Simulation summary

Rh₇IrAl₈ in Pm-3m, (210) surface plane by r2SCAN meta-GGA => surface energy per unit area 2.4 J/m2
Cu₃SiO₃ in P1 by r2SCAN meta-GGA => magnetic moment 0.0 Bohr magnetons per atom
La12Fe6Sn in Im-3 by r2SCAN meta-GGA => K0 37 GPa
YAP (YAlO₃) by derived from the RPA on formation and cohesion (on r2SCAN's orbitals) => ΔEf per O atom (RPA) -6.19 eV
FeIn₂Si in P4₂/mnm by r2SCAN meta-GGA => formation energy 0.2 eV/atom
MoGa₂Si in I-4 by r2SCAN meta-GGA => volume per atom 17 Å³ per atom
Y₇NiB₁₃ in P-6 by r2SCAN meta-GGA => mass per unit volume 5.18 g/cm3, E_hull (compound itself excluded from the hull) 64 meV/atom, cohesive energy of the solid 5.98 eV/atom, total DOS at the Fermi energy 0.49 per eV per atom
InWO in R-3m by r2SCAN meta-GGA => calculated energy band gap 0.0 eV
Ag₁₁Mg₁₁Fe₃AlO₃F₃₉ in P1 by HSE06 hybrid DFT => calculated energy band gap 2.4 eV
CuCoCr2Te6 in P-62m by r2SCAN+rVV10 => mass per unit volume 6.47 g/cm3, E_hull (compound itself excluded from the hull) 180 meV/atom, cohesive energy of the solid 3.32 eV/atom, total DOS at the Fermi energy 0.37 per eV per atom
NbRuWTe6 in P21 by r2SCAN+rVV10 => calculated energy band gap 0.0 eV
HoCrTeO₆ in P-31c by r2SCAN+U (remark: 4f moments left out) => magnetic moment 0.0 Bohr magnetons per atom
BeAl₂Sn₂N₄ in R-3m by r2SCAN+rVV10 => magnetic moment 0.0 Bohr magnetons per atom
SrZn2MoN4 in Pnma by r2SCAN meta-GGA => volume per atom 14 Å³ per atom
PbFe₂TeO₆ in Cmc2₁ by r2SCAN+U => highest magnetic moment on any atom 3.77 μB, μ_0M_s 0.00 T, energy advantage of parallel spin alignment over the best alternative arrangement -167 meV per magnetic atom
MgNb₂Si in I4/mcm by r2SCAN meta-GGA => magnetic moment 0.0 Bohr magnetons per atom